Computed values

Q: What does DFT-r2SCAN give for CaAgO2 (C2/m)?
A: The computed lowest direct bandgap is 1.00 eV.

Task: estimate the DFT-HSE06 result for BeAlBO4 (Cmcm, No. 63).
Answer: computed lowest direct bandgap 8.12 eV